Computed values

We ran r2SCAN+rVV10 on KAgCl4 [C2/c] and found that its average volume of potassium atoms by Bader partitioning is 21.2 Å^3, its average volume of silver atoms by Bader partitioning is 17.5 Å^3 and its average volume of chlorine atoms by Bader partitioning is 29.6 Å^3.

We ran r²SCAN on TiZn [Pmma] and found that its average volume of titanium atoms by Bader partitioning is 12.5 Å^3 and its average volume of zinc atoms by Bader partitioning is 18.5 Å^3.

We ran r²SCAN on YPdF7 [P21/c, no. 14] and found that its average volume of yttrium atoms by Bader partitioning is 11.8 Å^3, its average volume of palladium atoms by Bader partitioning is 10.3 Å^3 and its average volume of fluorine atoms by Bader partitioning is 14.0 Å^3.

We ran r²SCAN on Hf4Fe3Pd [Pmmm] and found that its average volume of hafnium atoms by Bader partitioning is 14.3 Å^3, its average volume of iron atoms by Bader partitioning is 17.6 Å^3 and its average volume of palladium atoms by Bader partitioning is 21.2 Å^3.